DFT results

formula  space group  theory  remark  result
Sr24Hf3ReO32  No. 221  HSEsol  the magnetic order is undecided  largest atomic moment 1.53 μB; magnetisation 0.03 T
In2AlSb3  No. 119  DFT-r2SCAN  -  energy of formation -0.25 eV/atom
CrCo5  No. 38  DFT-r2SCAN  -  density 8.84 g/cm³; energy above competing phases 166 meV/atom; cohesive energy 4.35 eV/atom; states at Fermi level 0.86 per eV per atom
InPS4  No. 82  r2SCAN+rVV10, without spin-orbit coupling, at 300 K  -  density-of-states mass of the electrons 0.93 mₑ; density-of-states mass of the holes 1.55 mₑ